[PBEsol+SOC] Li [I4/mmm]: density of states within about 0.4 eV of the Fermi energy = 0.477 states/eV per atom